When the reaction Mo(PhEt)2 → C16H19Mo* + H* (by C-H scission; Mo(PhEt)2 = bis(ethylbenzene)molybdenum) at a full inhibitor layer of aniline (bound by aniline → C6H6N* + ½ H2; 2.6 per nm²) on clean (110) surface of molybdenum (1.54 nm² cell) is calculated with r²SCAN+rVV10 (remark: not checked against measurements; a spectator ligand has slipped on or left its metal; an unconfirmed saddle; the inhibitors move aside, over an unknown barrier), the ΔE‡ (from the adsorbed state) is 2.82 eV.
When atomic oxygen adsorbed on ruthenium (10-11) is calculated with r²SCAN+rVV10//rev-vdW-DF2 (remark: the same calculation in rev-vdW-DF2 missed its lab check), the E_form using H2O gas and H2 gas as references is -0.76 eV.
We ran DFT (r2SCAN) on the V_Ti–H complex in titanium disilicide (TiSi2) (space group Fddd) (H next to 2 Si and 1 Ti, including the vacancy's formation, H taken from H2 gas, removed Ti referred to the pure element) (remark: not checked against measurements) and found that its dissolution energy neglecting zero-point vibrations is 4.46 eV and its heat of solution with zero-point correction is 4.50 eV.
We ran r²SCAN + Boltzmann transport with a constant mean free path on CdCu2Ca5 (space group I4/mcm) (r2SCAN structure) (remark: not checked against measurements) and found that its transverse orbital magnetoresistance Δρ/ρ at Bλ = 100 T nm (averaged over three axes) is 6.4 %, its transverse orbital magnetoresistance Δρ/ρ at Bλ = 1000 T nm (averaged over three axes) is 130 %, its longitudinal orbital magnetoresistance Δρ/ρ at Bℓ = 100 T nm, averaged over three axes is 3.5 % and its longitudinal orbital magnetoresistance Δρ/ρ at Bℓ = 1000 T nm, averaged over three axes is 51 %.
When one Ni atom on free-standing graphene with a four-atom hole (one C and its three neighbours) is calculated with r²SCAN+rVV10 (remark: not checked against measurements; the atom falls into the opening, which then holds it; a hop in from further out wasn't calculated; leaving the opening costs more), the penetration barrier through the sheet from the landing site is 0.00 eV.
When MgO:Be (rock salt, 6 Be_Mg in 16 f.u.) (lowest arrangement found, stress-free, space group P1, pseudocubic axes a ≤ b ≤ c, single domain at 0 K and fixed strain) is calculated with DFT (LDA) (remark: not checked against measurements; the rock-salt cell is probably only metastable; the rock-salt cell is far from its ideal form; r2SCAN+rVV10 misses the rise in permittivity seen in real (Be,Mg)O films), the effective k value along c over ±1 MV/cm is 16.4, the polarization change ΔP from 0 to 1 MV/cm along the stiffer of the ±c directions is 1.36 μC/cm2, the U_stored (1 MV/cm, E ∥ c, stiffer polarity) is 0.68 J/cm³, the P_ind (1 MV/cm, c axis, softer polarity) is 1.38 μC/cm2 and the ESD at 1 MV/cm (along c, softer polarity) is 0.69 J/cm³.
When the etch step (*Si)2(*SiCl)Si• + CH2F2(g) → (*Si)2(*SiCl)SiF + CH2F(g) (the dangling bond taking F from CH2F2) on Si(100)-(2×1), with one Cl on each dimer atom (1.18 nm² cell) is calculated with HSE06-D3(BJ)//r²SCAN+rVV10 with a ωB97M-V cluster correction (remark: not checked against measurements), the pre-reaction adsorption energy (negative = favorable) is -0.18 eV, the reaction energy from separated reactants to separated products is -0.54 eV, the relative energy of the adsorbed product state (separated reactants = 0) is -0.67 eV and the E_des of the gaseous product is 0.13 eV.
We ran transition-state theory on r²SCAN+rVV10 on the reaction [C6H13S]* + MoCl5 → Cl* + [C6H13S]MoCl4 at a full inhibitor layer of hexanethiol (bound by HexSH + OH* → C6H13S* + H2O; 4.5 per nm²), less one molecule per cell, on amorphous Al2O3 with 7.2 OH/nm² (1.11 nm² cell, gas at 10 Pa) (remark: not checked against measurements; a higher saddle may lie on the way; from a constrained structure, not a true saddle; in the adsorbed product the ligand only bridges to the surface; one patch of a glass that a learned potential made; the products lie above the transition state; the slab has a lower form; the top may be a constrained point on the way into the layer; with estimated vibrations) and found that its base-10 logarithm of the reverse rate coefficient in s⁻¹ at 400 °C is 5.2.
We ran LAK on r²SCAN geometries on an In atom (bonded to 6 O at 2.11 to 2.53 Å) in amorphous In2O3 (defect-free, quenched sample 4) (remark: such values missed their lab check, which had only other elements; a learned potential made the glass) and found that its QCC C_Q for In-115 is 250 MHz.
When a Si dangling bond (backed by three Si, a centre of the Pb family) near the interface of Si4O5N2 on (001) silicon (0.9 Å into the Si from interface 1, total charge 0, reaction: Si-H + HF → Si-F + H2) is calculated with DFT (r2SCAN) (remark: one path at one site in one model; not checked against measurements), the reverse reaction barrier is 1.96 eV.
We ran r²SCAN-D4//ωB97X-D3(BJ) on the dissociative attachment process e + TeH(SH) → H⁻ + Te(SH) in the gas phase (remark: not checked against measurements) and found that its thermochemical threshold at 0 K is 1.80 eV.
We ran r²SCAN+rVV10 on P21/c ZrO2 with 3.12% of the cations replaced by In and 3.12% by Nb (stress-free, one quasi-random Zr30InNbO64 cell) and found that its crystal density is 5.891 g/cm3 and its effective polar phonon frequency is 346 1/cm.
We ran binary-encounter-Bethe (BEB) theory on Hartree-Fock orbitals with an ωB97M-V threshold on gaseous Ga(O)H (name: hydridooxogallium) (remark: not checked against measurements) and found that its total ionisation cross section σ_ion for 10 eV electrons is 0.00693 Å², its total ionisation cross section σ_ion for 12 eV electrons is 0.385 Å², its total ionisation cross section σ_ion for 15 eV electrons is 1.09 Å², its total ionisation cross section σ_ion for 20 eV electrons is 2.23 Å², its total ionisation cross section σ_ion for 30 eV electrons is 3.71 Å² and its total ionisation cross section σ_ion for 50 eV electrons is 4.99 Å².
We ran RPBE on r²SCAN geometries on substitutional In on the Rh site at the (111) intrinsic stacking fault in rhodium (Rh) (space group Fm-3m) (remark: not checked against measurements) and found that its ΔE_seg (site adjacent to the fault plane, nearest position, negative = segregation favored) is -0.112 eV.
When Ir(211) with adsorbed BH2OC(CF3)(CHC(CF3)(O)) is calculated with detailed balance with unit sticking on rev-vdW-DF2 (remark: this method missed its lab check on binding energies; a bond is so stretched that an adsorbate may be little more than its pieces; some starts fell apart, so it may be short-lived), the log10 of the desorption rate constant in s⁻¹ at 200 °C is -11.3, the log10 of the desorption rate constant in s⁻¹ at 300 °C is -6.2 and the log10 of the desorption rate constant in s⁻¹ at 400 °C is -2.6.
When the decomposition of adsorbed cyclo[CH(CH2CH3)CH2CH2CH2CH2] to adsorbed cyclo[C(CH2CH3)CH2CH2CH2CH2] and adsorbed H on Si-terminated IrSi(011) (cell axes b < a < c) is calculated with r²SCAN+rVV10//rev-vdW-DF2 (remark: the same calculation in rev-vdW-DF2 missed its lab check), the activation barrier relative to the adsorbed reactant is 1.08 eV and the transition-state energy relative to the gas-phase reactant is 0.32 eV.
When Bi(OtBu)3 adsorbed on bare Cu(111) (coverage 0.67 per nm², intact) is calculated with vdW-DF2, the d_min(Bi_ads-Cu_surf) is 2.65 Å.
We ran ωB97M-V//ωB97X-D3(BJ) on gaseous BCl3(thf) (name: trichloro(tetrahydrofuran)boron) (remark: not checked against measurements) and found that its vertical IE is 10.21 eV, its IE_ad is 9.62 eV, its AEA with rearrangement upon electron attachment is 1.54 eV and its vertical detachment energy of the rearranged negative ion is 4.64 eV.
When the third transition state in the aqueous cleavage of the Si-O bond of SiF3-OAs(OH)2 (a cluster model of arsenic-doped oxide) by H3PO4 (3 further explicit waters, etchant at 1 mol/L, associative path; at this point: H transfer) is calculated with ωB97M-V/SMD//B3LYP-D4 (remark: a structure keeps a stray imaginary mode), the Si-O Wiberg bond order (bond to the leaving group) is 0.47, the IAO atomic charge at the Si centre is 1.94 e and the IAO charge on the leaving O is -0.84 e.
When an O vacancy in a stack of amorphous HfO2 between Ti3AlC(001) electrodes (3.8 Å from the electrode's outer plane at interface 1, in the amorphous HfO2, at a site bonded to 4 Hf, 7.2×10¹³ per cm²) is calculated with hybrid DFT (HSE06) (remark: one site in one model; includes a false magnetism of the electrode), the number of electrons transferred from the defect to the electrode (Bader) is 0.00 and the smallest Hf-Hf separation across the vacancy is 3.18 Å.
When an O atom (neighbours Ga at 1.82 Å (which has 3 O), Ga at 1.82 Å (5 O), In at 2.54 Å (6 O); 2.67 Å from the defect) at an O vacancy holding one H (charge -1; as H on metal; the missing O was bonded to 1 In and 2 Ga; nearest metals Ga at 1.7 Å, Ga at 1.8 Å, In at 2.5 Å, Ga at 3.4 Å and Zn at 3.4 Å) in amorphous InGaZnO4 (cooled at 270 K/ps) is calculated with HSE06 on r²SCAN geometries (remark: such values missed their lab check; a learned potential made the glass; metals trap two of the electrons, and in HSE06 such forms are almost never as stable as charge +1; includes a lasting rearrangement of the glass; the sign means little, as η is near 1), the oxygen-17 quadrupolar coupling C_Q is 4.16 MHz and the EFG asymmetry parameter η is 0.97.
We ran HSE06-D3(BJ)//r²SCAN+rVV10 on dicarbonyl(cyclopentadienyl)(ethyl)ruthenium adsorbed on amorphous WO3 with 4.1 OH/nm² (model of the native oxide on W) (1.46 nm² cell) (remark: not checked against measurements; one patch of a glass that a learned potential made) and found that its molecular adsorption energy (negative if bound) is -0.95 eV.
We ran r²SCAN+rVV10 on a free-standing (100) film of 8 cation layers cut from rock salt (Fm-3m) MgO (2×2 cell, with 1 NH3 taken up on each face per 35 Å² cell) (remark: not checked against measurements) and found that its average cation Bader charge in cation layer 1 from the surface (averaged over both surfaces) is 1.67 e, its average cation Bader charge in cation layer 2 from the surface (averaged over both surfaces) is 1.67 e, its average cation Bader charge in cation layer 3 from the surface (averaged over both surfaces) is 1.67 e and its average cation Bader charge in cation layer 4 from the surface (averaged over both surfaces) is 1.67 e.
When PtO2 on the (111) surface of platinum is calculated with rev-vdW-DF2 (remark: this method missed its lab check on binding energies), the adsorption free energy in the harmonic approximation at 200 °C and 10 Pa is -1.69 eV, the adsorption free energy in the harmonic approximation at 300 °C and 10 Pa is -1.42 eV and the adsorption free energy in the harmonic approximation at 400 °C and 10 Pa is -1.16 eV.
When the reaction NH* → H* + N* on Al/Ni-terminated NiAl(110) precovered with 10.7 O per nm² (0.94 nm² cell) is calculated with RPBE//rev-vdW-DF2 (remark: the surface itself rearranges), the reverse barrier height, Eb,rev, from products at infinite separation on the surface is 1.09 eV and the ΔETS relative to the clean surface (gas-phase reference for both) is -0.30 eV.
We ran rev-vdW-DF2 on the reaction Sc(Me-amd)* → Sc* + Me-amd* on Sc/Si-terminated ScSi(010) (axes c < a < b) (Me-amd: N,N'-dimethylacetamidinate) (remark: the program warned about an electronic state) and found that its Sc-N bond length in the transition state (breaking bond) is 4.13 Å, its imaginary frequency of the transition state (magnitude, rigid slab) is 37 1/cm, its net Bader charge of the adsorbate at the transition state is -0.50 e and its ZPE(TS) − ZPE(reactant state) is 0.04 eV.
When a wurtzite-phase Al0.75Y0.25N (0001) layer between two grounded Nb-terminated NbN (111) contacts (8 cation planes thick, ordered alloy with zigzag chains of the rarer cation, rock-salt NbN strained to fit the film, abrupt single-domain model, planes counted from the interface that the polarization points away from) is calculated with r²SCAN+rVV10 (remark: not checked against measurements; the electrode is strained by up to 7.4%; an electrode reconstructed), the Fermi-level density of states of cation layer 1 is 0.022 per eV per cation, the Fermi-level density of states of cation layer 2 is 0.0015 per eV per cation, the Fermi-level density of states of cation layer 3 is 0.00021 per eV per cation, the Fermi-level density of states of cation layer 4 is 3e-05 per eV per cation, the Fermi-level density of states of cation layer 5 is 6.6e-05 per eV per cation and the Fermi-level density of states of cation layer 6 is 0.00042 per eV per cation.
We ran DFT-PBEsol on pseudomorphic W on Os(0001) (remark: the same calculation in r2SCAN+rVV10 missed its lab check on wetting) and found that its incremental formation energy per atom of layer 1 vs. unstrained bulk metal (negative values indicate wetting) is 0.19 eV, its formation energy per atom of monolayer 2 relative to the unstrained bulk metal is 0.36 eV, its formation energy per atom of monolayer 3 relative to the unstrained bulk metal is 0.46 eV, its first-monolayer wetting energy per unit area relative to the bulk metal (negative = wetting) is 0.47 J m⁻², its adsorption energy per atom of the first monolayer, free-atom reference (positive = exothermic) is 8.95 eV and its energy cost per atom of placing the first monolayer in the second layer, with the substrate's top layer above it is -0.20 eV.
When interstitial nitrogen in gallium nitride (GaN) (charge 0, spin 1/2, about Cs symmetry, nucleus: Ga with 4 N at 1.88 to 1.94 Å, 1.88 Å from the atom with the most spin) is calculated with r²SCAN on HSE06 geometries (remark: the isotropic part lacks core polarization; in a test radical the isotropic part was over 25% off the all-electron value), the A_iso(⁶⁹Ga) is -79.6 MHz and the anisotropic part (A∥ − a_iso)/2 of the ⁶⁹Ga hyperfine interaction is -2.22 MHz.
When the transition state of the gas-phase ligand exchange Ir(acac)(CO)2 + Si2H6 → IrH(CO)2 + CH3C(O)CHC(CH3)OSiH2SiH3 (singlet path, step 1 of 2; acac: acetylacetonate) is calculated with ωB97X-D3(BJ), the Ir-O bond length (bond that breaks during the reaction) is 2.07 Å, the iridium-oxygen bond order from Mayer analysis for the bond that the reaction breaks is 0.74, the Si-H bond length (bond that breaks during the reaction) is 1.65 Å, the silicon-hydrogen bond order from Mayer analysis for the bond that the reaction breaks is 0.66, the r_Ir–H (bond formed during the reaction) is 1.74 Å and the Ir–H Mayer BO (bond made in the reaction) is 0.34.
We ran scalar-relativistic Hartree-Fock on the In–Ir pair (neutral atoms, isolated) (lowest electronic state found, relative to the separate atoms) (remark: not checked against measurements) and found that its interatomic potential at 0.9 Å is 467.5 eV and its interatomic potential at 1 Å is 296.7 eV.
We ran transition-state theory on r²SCAN-D4//PBE0-D3(BJ) with Lindemann falloff on the gas-phase reaction CH3NC(CH3)NCH2 → CH3NCCH2 + CH2NH (remark: the same calculation in ωB97M-V missed its lab check on main-group rates) and found that its log₁₀ of the unimolecular rate constant k_uni (s⁻¹) at 300 °C in 100 Pa of N2 is -11.5.